Calculated properties

Formula  Symmetry  System  Functional  Remark  Result
transfer of one hydrogen atom from (CH3)2NNH2* to the surface, leaving CH3N(CH2)NH2*, on Ir(111) initially covered with 1.9 Cp rings/nm²  -  slab cell with a surface area of 1.61 nm²  harmonic transition-state theory on optB88-vdW//rev-vdW-DF2  the same calculation in rev-vdW-DF2 missed its lab check on clean surfaces' barriers; the layer has a lower arrangement that the search missed; any barrier to entering the layer is left out; may be too fast, as any rise to the separated fragments isn't counted  log10 of the unblocked reaction probability per gas-surface encounter at 300 °C (no blocking by the layer) -0.2
alpha-NbO2  I41/a  sodium at an interstitial site (Na_i)  DD-RSH-CAM  a lower state may be missing; this method missed its lab check on levels  PL FWHM (300 K, hole capture, initial charge 0) 0.40 eV
α-cristobalite SiO2(101) with 4.9 single silanols per nm²  -  band of the O-H stretch of OH bonded to Si (one mode per cell) at the reacting site after the step O-HfBr3* + NH3 → O-HfBr2(NH2)* + HBr (earlier: HfBr4 binds at O-H and loses Br as HBr), 1.6 nm² cell  r2SCAN+rVV10  not checked against measurements; the product may have lower forms  integrated IR absorption intensity per cell, polarised along the surface normal 7.3 km/mol
bare m-ZrO2(-111) surface  -  Cl atom (bonded to Si; Cl-Si 2.21 Å) of intact adsorbed Si2Cl6, surface concentration Γ = 0.75 nm⁻²  PBEsol ΔSCF on r2SCAN+rVV10 geometries  not checked against measurements; at best metastable, as a reacted form is lower  Cl 2p3/2 XPS chemical shift referenced to the Cl atom bonded to Si in the free Si2Cl6 molecule -3.10 eV
phosphorus in-diffusion at Rh(100)  -  1.7 P·nm⁻², most stable surface site → most stable 2.15–4.3 Å subsurface site  RPBE + harmonic transition-state theory on rescaled rev-vdW-DF2 geometries and vibrations  not checked against measurements; the saddle leads to a state with a displaced host atom  common logarithm of the first-order rate constant (s⁻¹) at 200 °C -20.4; common logarithm of the first-order rate constant (s⁻¹) at 300 °C -14.7; common logarithm of the first-order rate constant (s⁻¹) at 400 °C -10.6
monoclinic HfO2  -  pair made of fluorine at an interstitial site and a barium substitutional on hafnium (F_i–Ba_Hf), charge 0, spin 1/2, about C1 symmetry, nucleus: Hf with 7 O at 2.05 to 2.26 Å, 2.23 Å from the atom with the most spin  r2SCAN on HSE06 geometries  a lower, rearranged state exists; the isotropic part lacks core polarization  A_iso(¹⁷⁷Hf) -12.5 MHz; axial part (A∥ − A_iso)/2 of the ¹⁷⁷Hf hyperfine tensor -0.44 MHz
molybdenum (110) with 0.5 monolayer of adsorbed oxygen in threefold hollow sites, forming a (2×1) superstructure  -  one impact of a neutral 15 eV Ar atom, incident along the normal, on a line that passes 0.97 Å from Mo 0.1 Å below the top and 1.70 Å from Mo at the top, slab at 0 K  r2SCAN molecular dynamics  not checked against measurements; one trajectory, not a mean  exit energy of the reflected Ar 5.19 eV; final-to-initial energy ratio of scattered Ar 34.6 %; final polar angle of the scattered Ar atom relative to the surface normal 26 °; deflection angle of the reflected Ar from its incoming direction 154 °
MgZnSe2  P-4m2  P on Mg's site, an ordered alloy  HSE06  -  ZPL (h⁺ capture at q = 0) 1.80 eV; relaxation energy for hole capture in charge state 0 0.90 eV; average phonon energy ⟨ħω⟩ for hole trapping at a defect of charge 0 15 meV; lower bound on the Huang–Rhys factor S for hole capture in charge state 0 59.7; classical barrier for nonradiative hole capture in charge state 0 0.23 eV; peak photon energy emitted if hole capture by the 0 charge state is radiative 0.90 eV
bare TiN(100)  -  F atom (bonded to Ti of the surface; one of 3 alike) of reacted SF4 (split into FS (on Ti) and 3 × F (on Ti)), coverage 0.86 per nm²  RPBE ΔSCF on r2SCAN+rVV10 geometries  not checked against measurements; other products may be lower  ΔEB(F 1s) + Φ(adsorbate-free surface), relative to the average over 4 F bonded to S in gaseous SF4 -7.27 eV
GaAs  F-43m  interstitial lithium at the 30° Shockley partial with an gallium core, Burgers vector 1/6⟨112⟩, line along ⟨110⟩, glide plane (111), core structure: glide set, with its core atoms paired along the line, one defect per 16.0 Å of line  r2SCAN  -  nearest-neighbour distance of Li in the bulk, charge state +1 2.50 Å; Löwdin partial charge of Li in the bulk for the +1 charge state 0.76 e
Al(dmap)Cl adsorbed on Al/Cu-terminated θ-CuAl2(101)  -  dmap: 1-dimethylamino-2-propoxide  rev-vdW-DF2  this method missed its lab check  ΔE_form vs. solid Al and gaseous CH4, H2O, NH3, HCl, H2 0.26 eV
H-terminated 4H-SiC(000-1)  -  reaction Cl(g) + H* → HCl(g) (abstraction by a radical) at a surface C atom, A_cell = 0.98 nm²  rev-vdW-DF2//r2SCAN+rVV10  r2SCAN+rVV10 missed its lab check on barriers; a state is metallic, and so sensitive to the k-mesh; no saddle was found; the surface has already gained unpaired spins  intrinsic activation energy (adsorbed state to transition state) 1.08 eV
amorphous InGaZnO_x (In/Ga/Zn molar ratio 2/3/1)  -  13 non-hydroxyl O atoms (those within 4 Å of the defect) at interstitial H (charge -1; as a hydroxyl; nearest metals Ga at 2.5 Å, In at 2.7 Å, In at 2.8 Å, In at 3.0 Å and Ga at 3.0 Å)  r2SCAN  not checked against measurements; a learned potential made the glass; it may ionize in a larger cell; metals trap two of the electrons, and in HSE06 such forms are almost never as stable as charge +1; without the cell's charged background, about 0.2 eV higher per unit of positive charge  average initial-state O 1s BE shift vs. the same atoms in the defect-free cell 0.08 eV
bilayer of GaSe-type Ga2SeTe (Te-Ga-Ga-Se from the bottom) on SnSe2 in AbC BccB stacking  -  stacking listed bottom to top, anions in uppercase, layers strained to a common in-plane lattice constant  HSE06-D3(BJ) on r2SCAN+rVV10 geometries  not checked against measurements  electrostatic potential step Δφ across the slab (vacuum above minus below) -211.0 mV
yttrium aluminum garnet (Al5Y3O12)  -  potassium substitutional on aluminum (K_Al), Wyckoff site 16a, coordination number 6 with O ligands, mean distance 1.92 Å, each chemical potential equal to the energy per atom of the pure element  r2SCAN with HSE06 band edges  a lower state may be missing; not converged with the cell's size; not checked against measurements  energy of defect formation with the Fermi level at the gap centre 8.44 eV; q minimizing the formation energy E_f(q) at EF = Eg/2 above the VBM -2 e
reaction CH3OH* + O* → CH3O* + OH* on Ru(0001) precovered with 9.8 O per nm²  -  slab cell with a surface area of 1.02 nm²  harmonic transition-state theory on RPBE//rev-vdW-DF2  -  log10 of the forward rate coefficient in s⁻¹ per surface site at 200 °C, for unit coverages of the reactants 8.7; log10 of the forward rate coefficient in s⁻¹ per surface site at 300 °C, for unit coverages of the reactants 9.4; log10 of the forward rate coefficient in s⁻¹ per surface site at 400 °C, for unit coverages of the reactants 9.9; lg(k_rev/s⁻¹) at 300 °C, site-normalised, unit coverages 11.7